HSE06 gives Zr6PtGe2 (P31m) a DOS within ~0.4 eV of E_F of 0.761 states/eV per atom.